CH3CH2CHC adsorbed on Al/Cu-terminated θ-CuAl2(101)
functional: rev-vdW-DF2
shortest C–Al bond length between adsorbate and surface: 1.99 Å
shortest C–Cu bond length between adsorbate and surface: 2.10 Å
maximum C–C bond distance in the adsorbate: 1.53 Å